Simulation summary

Compound & Case & Theory & Remark & Result \\
\hline
In_5 cluster on a 1T-PtSe$_2$ monolayer & lowest-energy flat-lying configuration & r2SCAN+rVV10 & - & shortest In-In distance within the cluster 3.06 Å; shortest distance to a surface Se atom 2.79 Å; net Bader charge on the cluster 1.72 e; net Hirshfeld spin moment on the cluster 0.0 μB; adhesion energy against the free cluster frozen in this shape (positive if bound) 4.04 eV \\
In_3/TiO$_2$(110) (rutile, clean surface) & energetically best mounded or standing shape & r2SCAN+rVV10 & depends on the slab's thickness & shortest In-In distance within the cluster 3.09 Å; shortest distance to a surface O atom 2.17 Å; net Bader charge on the cluster 2.14 e; net Hirshfeld spin moment on the cluster 0.0 μB; adhesion energy against the free cluster frozen in this shape (positive if bound) 3.75 eV \\
In5/Pt(111) & energetically best mounded or standing shape & r2SCAN+rVV10 & the program warned about an electronic state; the heaped form may be barely stable, or a saddle & shortest In-In distance within the cluster 3.10 Å; shortest distance to a surface Pt atom 2.61 Å; net Bader charge on the cluster 2.29 e; net Hirshfeld spin moment on the cluster 0.0 μB; adhesion energy against the free cluster frozen in this shape (positive if bound) 12.20 eV \\
cluster of 3 In atoms on the clean β-Si$_3$N$_4$(0001) surface & lowest-energy flat-lying configuration & r2SCAN+rVV10 & the surface is metastable, as it has a lower form & shortest In-In distance within the cluster 2.89 Å; shortest distance to a surface N atom 2.29 Å; net Bader charge on the cluster 1.53 e; net Hirshfeld spin moment on the cluster 0.4 μB; adhesion energy against the free cluster frozen in this shape (positive if bound) 6.51 eV \\
In2/Ir(111) & lowest-energy flat-lying configuration & r2SCAN+rVV10 & - & shortest In-In distance within the cluster 3.22 Å; shortest distance to a surface Ir atom 2.78 Å; net Bader charge on the cluster 1.01 e; net Hirshfeld spin moment on the cluster 0.0 μB; adhesion energy against the free cluster frozen in this shape (positive if bound) 6.01 eV \\